DFT results

* tetragonal Al4GeSb2Te (I-42m): LDA (remark: doubtful) me* 0.22 m_e
* tetragonal CsRbCa2Bi2 (P4mm): GGA-PBEsol me* 0.16 m_e
* rhombohedral ScCd3AlO6 (R3m): GGA-PBEsol me* 0.24 m_e
* rhombohedral Hg3Mg4Se7 (R3): r²SCAN me* 0.15 m_e
* monoclinic Ca2Ge2Te3Se (Pm): r²SCAN me* 0.24 m_e
* cubic Na2LiSb (F-43m): HSE me* 0.26 m_e
* CsZn2GaSe4 (I222): r2SCAN+D3(BJ)-ATM me* 0.27 m_e
* monoclinic LuScS2O6ClF (Pm): GGA-PBEsol (remark: doubtful) me* 1.82 m_e
* Ga2TaNbO8 (Cm): r2SCAN+D3(BJ) (remark: doubtful) me* 1.80 m_e
* cubic KSrP (F-43m): GGA-PBEsol me* 0.23 m_e
* trigonal Y3Sc2InN6 (P3m1): AM05 me* 0.29 m_e
* monoclinic scandium(III) telluride (Sc2Te3) (P21/m): revTPSS me* 0.59 m_e